Calculated properties

Task: estimate the r2SCAN result for S migration by the interstitial mechanism in alpha-quartz SiO2 [P3221] (path: the lowest for long-range travel along one line, charge -2) (remark: a rival form or path lies close; not checked against measurements).
Answer: activation volume for migration (positive when the barrier increases with pressure) 3.1 Å^3, strain derivative of the migration barrier for biaxial strain in the (001) plane (tensile positive) -8 meV/%, min. dE_m/dε over orientations (uniaxial stress ∥ [100], tensile ε > 0) -27 meV/% and highest change in migration barrier per unit tensile strain over all orientations, uniaxial stress along [100] 19 meV/%

Q: What does r2SCAN give for slip by 1/2[1-10] on (111) in CdSe [F-43m] (in the shuffle set)?
A: The magnitude of the slip displacement vector is 4.337 Å.

Task: estimate the optB88-vdW//r2SCAN+rVV10 result for the reaction [C5H7O2]* + Ru(C6H6)(chd) → [C5H7O2]Ru(C6H6)* + chd (Ru(C6H6)(chd) = (benzene)(1,3-cyclohexadiene)ruthenium) at a full inhibitor layer of acetylacetone (enol) (bound by Hacac → C5H7O2* + ½ H2; 3.4 per nm²), less one molecule per cell, on bare TiN(100) slab (lateral cell area: 1.78 nm²) (remark: not checked against measurements).
Answer: energy of the adsorbed products relative to the separated reactants 0.73 eV

Task: estimate the ωB97M-V//PBE0-D3(BJ) result for the gas-phase reaction AlMe2(O2CH) → AlMe2 + O2CH (remark: not checked against measurements).
Answer: enthalpy of bond dissociation at 298 K 596.5 kJ mol⁻¹, Gibbs free energy of reaction at 298 K and 1 bar 540 kJ mol⁻¹, Gibbs free energy of reaction at 500 K and 1 bar 502 kJ mol⁻¹ and Gibbs free energy of reaction at 700 K and 1 bar 464 kJ mol⁻¹